Simulation summary

YTiSbO6 (space group P-31c, #163), 300 K | r2SCAN | frequency below which heat is carried in 100 nm grains (50%) 86 cm-1 | frequency below which heat is carried in 100 nm grains (90%) 231 cm-1